[DFT-r2SCAN] monoclinic Pd₃Co₇Fe₂ (Cm, #8) (remark: doubtful: it relaxed to a cell whose proportions differ from the given one's by over 8%): magnetic moment = 1.69 Bohr magnetons per atom